crystal; space group; case; measured; method; remark; result
Li2Ba2SbBi; P-6m2; -; -; TASK; -; calculated lowest direct bandgap 1.859 eV
FeIr3; Pm-3m; -; -; PET-OMat-S (machine-learned potential); -; K_0 149 GPa
K2I3Br; C2/m; -; -; DFT (r2SCAN); doubtful; harmonic mean of the directional hole effective masses 2.062 m_e
TeO2Cl2; Fdd2; -; -; rev-vdW-DF2; -; calculated band-gap energy 1.58 eV
SiSn; P3m1; -0.75% biaxial strain in the (0001) plane; -; TASK; -; calculated lowest direct bandgap 1.125 eV
Li4SnS4; I-42m; -; Li4SnS4 (orthorhombic, Pnma): band gap = 3.54 eV; hybrid DFT (HSE06); -; calculated band-gap energy 3.91 eV
Ge2Bi2Se5; -; two-dimensional crystal, -0.5% biaxial strain in its plane; -; mTASK; -; calculated lowest direct bandgap 1.307 eV
hexagonal tungsten trioxide; P6/mmm; +2.25% shear strain between [1-100] and [0001]; -; hybrid DFT (HSE06); doubtful; harmonic mean of the directional hole effective masses 1.738 m_e